DFT results

According to PBEsol, Cd substituting for Mg in MgMoRh2 (space group P4/mmm) (1 in 8) has an energy of substitution of 0.45 eV.
At the LDA level, the Se_Sb defect (next to 1 Al and 3 In) in AlInAsSb (space group Pm, no. 6) (1-in-6 replacement) (remark: doubtful) shows an energy of substitution of -0.46 eV.
At the HSE06 level, the Bi_In defect in fluorite-type In₂Au (1-in-16 replacement) (remark: doubtful: it includes the strain energy of another functional's geometry) shows an energy of substitution of 0.55 eV.
At the HSE06 level, Ti substituting for Zr in ZrTaV2Ge2 (space group P4mm) (1 in 4) shows an energy of substitution of 0.39 eV.
At the r2SCAN+D3(BJ) level, Te substituting for Se (site 2 of 2) in Ti3S4Se2 (space group P3m1) (1 in 8) shows an energy of substitution of 0.71 eV.
According to r2SCAN+rVV10, the Sn_Ga defect (site 5 of 5) in ScGa₅Al₂N₈ (scandium gallium aluminum nitride) (space group Cm, no. 8) (1-in-10 replacement) has an energy of substitution of 3.34 eV.
According to PBEsol, Mg substituting for Sc in Sc2Ni3Zn (space group P63/mmc) (1 in 12) has an energy of substitution of 0.50 eV.
According to r2SCAN, the Co_Fe defect in FeNi₅P (iron nickel phosphide) (space group P4/mmm, no. 123) (1-in-4 replacement) has an energy of substitution of 0.53 eV.
According to r2SCAN, Nb substituting for Ni in L10 NiFe (space group P4/mmm) (1 in 16) has an energy of substitution of 1.16 eV.
At the MS0 level, the Ni_Zn defect (next to 6 La and 3 Mg) in Mg-La-Zn compound MgLaZn (space group P31m, no. 157) (1-in-9 replacement) (remark: doubtful: it includes the strain energy of another functional's geometry) shows an energy of substitution of 0.31 eV.
At the PBEsol+D3(BJ) level, the Zn_In defect (site 1 of 4) in Ga₄In₄Se₇Te (space group P1, no. 1) (1-in-8 replacement) (remark: doubtful: it includes the strain energy of another functional's geometry) shows an energy of substitution of 0.39 eV.
At the vdW-DF level, the Zn_Al defect in Y₂Cu₄AlGe₃ (yttrium copper aluminum germanide) (space group P4̄m2, no. 115) (1-in-4 replacement) (remark: doubtful: it includes the strain energy of another functional's geometry) shows an energy of substitution of 0.14 eV.